- Si(100)-(2×1) slab fully H-capped at the dimers, one H per dimer atom, etch step (*Ge)2(*SiH)SiH + H2O2(g) → (*Ge)(*SiH)SiH(OH) + *Ge(OH) (H2O2 breaking the Si-Ge back bond; Ge in place of two of the site's Si neighbours), 1.18 nm² cell: rev-vdW-DF2//r2SCAN+rVV10 (remark: not checked against measurements) E_ads before reaction (negative = bound) -0.27 eV, energy of reaction, separated reactants to product -3.26 eV, best-site reaction energy, ΔEr, with the separated reactants as the zero of energy -3.46 eV
- amorphous InGaZnO₄, O atom (bonded to 3 In and 1 Ga; 3.45 Å from the defect) at an O vacancy holding one H (charge -1; as H on metal; the missing O was bonded to 1 In, 1 Ga and 1 Zn; nearest metals In at 1.9 Å, Ga at 2.1 Å, Zn at 2.1 Å, Ga at 2.8 Å and Ga at 3.2 Å): DFT (r2SCAN) (remark: such values missed their lab check; a learned potential made the glass; it may ionize in a larger cell; metals trap two of the electrons, and in HSE06 such forms are almost never as stable as charge +1) ¹⁷O quadrupole coupling constant (C_Q) 1.93 MHz, quadrupolar asymmetry parameter ηQ 0.69
- second transition state in the aqueous cleavage of the Si-H bond of Si(OSiH3)(SiH3)(OH)-H (a cluster model of silicon with oxygen) by water, 3 further explicit waters, in pure water, associative path; at this point: Si-H breaks and H transfer: B3LYP-D4/C-PCM Si–H(leaving group) distance 1.737 Å, imaginary frequency magnitude 954 cm^-1
- Ge (Fd-3m) with Sn on 0.781% of the Ge sites (3.4×10²⁰ cm⁻³), periodic array of neutral dopants, at the undoped r2SCAN lattice: DFT (r2SCAN) average relative change in lattice parameter for an unconstrained cell 0.126 %, solute lattice expansion coefficient (linear strain per solute number density) 3.68 Å3